Calculated properties

MgN2Si, slab model of the (110) surface, about 10 Å thick (on the ordered crystal's own axes) by DFT (r2SCAN) -> calculated minimum direct band gap 3.326 eV